AuCuO4F2 (C2) was studied in r2SCAN+D3(BJ), where its hole eff. mass (directional harmonic avg.) equals 2.284 m0. Within r²SCAN, ordered CsBr0.5Cl0.5 (Fm-3m) (remark: doubtful) is found to have a hole eff. mass (directional harmonic avg.) of 1.359 m0. Within r²SCAN, Sr2HfSnO6 (I4/m) (remark: doubtful) is found to have a hole eff. mass (directional harmonic avg.) of 1.942 m0. Within GGA-PBE, zinc silicon nitride (R3m) is found to have a hole eff. mass (directional harmonic avg.) of 0.552 m0, a shear modulus (VRH average) of 90.32 GPa, a Young's modulus (Voigt–Reuss–Hill average) of 230.2 GPa, a single-crystal elastic constant C11 of 315.0 GPa and a single-crystal elastic constant C12 of 112.1 GPa. Within PBE+D3(BJ), Lu2AlGaO6 (R3) is found to have a hole eff. mass (directional harmonic avg.) of 2.400 m0. Within GGA-PBEsol, InAl2ScO6 (R3) (remark: doubtful) is found to have a hole eff. mass (directional harmonic avg.) of 1.924 m0. Within GGA-PBE, Na2BrF (P4/mmm) (remark: doubtful) is found to have a hole eff. mass (directional harmonic avg.) of 1.609 m0. Sb2STe2 (R3m) was studied in PBE+D3(BJ), where its hole eff. mass (directional harmonic avg.) equals 0.166 m0. Within PBE+D3, ordered In0.3Ga0.3Al0.4Sb (Pm) (remark: doubtful: the gap is so narrow that the bands may be inverted) is found to have a hole eff. mass (directional harmonic avg.) of 0.083 m0. HfZrCl8 (P2) was studied in optB88-vdW (remark: doubtful), where its hole eff. mass (directional harmonic avg.) equals 1.895 m0. SnHf2S6 (C2/m) was studied in rSCAN, where its hole eff. mass (directional harmonic avg.) equals 0.927 m0. Within PBE+D3, ordered BiSbSe1.5Te1.25S0.25 (Pm) is found to have a hole eff. mass (directional harmonic avg.) of 0.168 m0. ordered TlGaSe0.25S0.25Te1.5 (Amm2) was studied in GGA-PBE, where its hole eff. mass (directional harmonic avg.) equals 0.551 m0 and its ΔH_mix relative to Tl2Ga2SeTe3 (Cmcm) and Tl2Ga2STe3 (Cmcm) equals 0.207 meV/atom. Sn3ZnO4 (I4mm) was studied in r2SCAN+D3(BJ), where its hole eff. mass (directional harmonic avg.) equals 1.010 m0. Ag2CS3 (Cmc21) was studied in LDA (remark: doubtful: the gap is so narrow that the bands may be inverted), where its hole eff. mass (directional harmonic avg.) equals 0.635 m0. HfSnS4 (Imma) was studied in GGA-PBEsol, where its hole eff. mass (directional harmonic avg.) equals 0.327 m0.